DFT results

r2SCAN-D4//PBE0-D3(BJ) predicts that the gas-phase reaction In(NEt2) → InH + EtN=CHMe (remark: not checked against measurements) has a reaction enthalpy ΔH_r at T = 298 K of 138.3 kJ/mol.
r2SCAN-D4//PBE0-D3(BJ) gives the gas-phase reaction Al(EtCp) → AlH + cyclo[C(CHCH3)CHCHCHCH] (remark: not checked against measurements) a reaction enthalpy Δ_rH at T = 298 K of 297.2 kJ/mol.
PBE0-D3(BJ)//ωB97X-D3(BJ) predicts that the gas-phase protolysis SiH2Cl2 + CH3CH(CH3)OH → SiH2ClOCH(CH3)2 + HCl has an enthalpy change of the reaction at 298 K of -11.6 kJ/mol.
ωB97M(2)//PBE0-D3(BJ) gives the gas-phase reaction Si(NEtMe)4 → Si(NHMe)(NEtMe)3 + C2H4 (remark: not checked against measurements) a reaction enthalpy ΔH_r at T = 298 K of 83.9 kJ/mol.